Compound  Theory  Remark  Result
amorphous lanthanum titanium hafnium silicon oxide (La$_{0.47}$Ti$_{0.3}$Hf$_{0.15}$Si$_{0.08}$O$_{1.765}$)  r²SCAN+rVV10  a learned potential made the glass  density 5.872 g/cm³; Young's modulus 95.9 GPa; mean coordination of the cations 6.28; mean bond length 2.261 Å; formation energy -3.61 eV/atom
a-SiYBON (22.3 at.% Si, 16.3 at.% Y, 2 at.% B, 33.8 at.% O and 25.5 at.% N)  r²SCAN+rVV10  a learned potential made the glass  density 3.845 g/cm³; Young's modulus 115 GPa; mean coordination of the cations 4.84; mean bond length 2.027 Å; formation energy -2.45 eV/atom
amorphous Co79Zr11Ni10  r2SCAN  a learned potential made the glass  density 8.582 g/cm³; mean coordination 12.5; mean bond length 2.582 Å; formation energy -0.000779 eV/atom
amorphous Sn37Zn33Si30 oxide  r²SCAN+rVV10  a learned potential made the glass  density 4.855 g/cm³; Young's modulus 89.2 GPa; mean coordination of the cations 4.70; mean bond length 1.926 Å; formation energy -2.08 eV/atom
a-Hf-Ta-Si-O (cation ratio Hf:Ta:Si = 76:19:5)  r²SCAN+rVV10  a learned potential made the glass  density 8.738 g/cm³; Young's modulus 125 GPa; mean coordination of the cations 6.10; mean bond length 2.059 Å; formation energy -3.53 eV/atom
amorphous B70Mg22Si8 oxynitride with 20% N  r²SCAN+rVV10  a learned potential made the glass  density 2.250 g/cm³; Young's modulus 69.7 GPa; mean coordination of the cations 3.57; mean bond length 1.628 Å; formation energy -2.29 eV/atom
a-Sb-Te-Ge (35 at.% Te and 23 at.% Ge, balance Sb)  r²SCAN+rVV10  a learned potential made the glass  density 5.827 g/cm³; Young's modulus 28.9 GPa; mean coordination 3.00; mean bond length 2.789 Å; formation energy 0.0811 eV/atom
amorphous Zn46In26Si15Ga13 oxide  r²SCAN+rVV10  a learned potential made the glass  density 5.419 g/cm³; Young's modulus 95.4 GPa; mean coordination of the cations 4.60; mean bond length 1.982 Å; formation energy -1.96 eV/atom
a-In-Al-Sn-O (cation ratio In:Al:Sn = 77:16:7)  r²SCAN+rVV10  a learned potential made the glass  density 6.325 g/cm³; Young's modulus 111 GPa; mean coordination of the cations 5.45; mean bond length 2.107 Å; formation energy -1.99 eV/atom
amorphous germanium tantalum oxide (Ge$_{0.55}$Ta$_{0.45}$O$_{2.225}$)  r²SCAN+rVV10  a learned potential made the glass  density 5.787 g/cm³; Young's modulus 75.1 GPa; mean coordination of the cations 4.85; mean bond length 1.856 Å; formation energy -2.35 eV/atom
a-SiAlYTaON (14.7 at.% Si, 11.3 at.% Al, 7.2 at.% Y, 4.5 at.% Ta, 49.8 at.% O and 12.5 at.% N)  a learned potential  -  density 3.991 g/cm³; number density 76.35 atoms/nm³; mean coordination of the cations 4.716
a-Se-Ge-Te-As (16 at.% Ge, 8.6 at.% Te and 6 at.% As, balance Se)  a learned potential  -  density 4.187 g/cm³; number density 30.79 atoms/nm³; mean coordination 2.387